Simulation summary

ordered MgYCuAs0.5P1.5 in No. 8 by hybrid DFT (HSE06) -> formation energy -1.05 eV atom⁻¹
Ca2Pd2In in No. 71 by optB88-vdW (remark: doubtful: it includes the strain energy of another functional's geometry) -> formation energy -0.76 eV atom⁻¹